RPBE predicts that P segregated to the coincidence interface between Cu(001) and TiN(001) (A = 0.83 nm² per solute, coincidence lattice of 13:9 surface meshes, azimuthal rotation 33.7°, TiN strained by 1.5% and 1.5%) (remark: the same calculation in r2SCAN missed its lab check; an idealized interface, with no sites tried inside the TiN) has a ΔW$_{sep}$ per solute atom (Rice-Wang), solute on the Cu fracture surface, negative for embrittlement of -0.73 eV.

PBEsol gives B_Si at the coincidence-site-lattice interface between Si-terminated NiSi$_{2}$(111) and N-terminated TiN(111) (A = 0.88 nm² per solute, coincidence lattice of 7:12 surface meshes, azimuthal rotation 10.9°, TiN strained by -2.8% and -2.8%) (remark: the same calculation in r2SCAN missed its lab check; an idealized interface, with no sites tried inside the TiN; the conductor would break within itself first; the fracture surfaces are metastable) a Rice-Wang strengthening energy per solute atom (positive = strengthening, negative = embrittling), solute remaining on the NiSi$_{2}$ surface of -0.31 eV.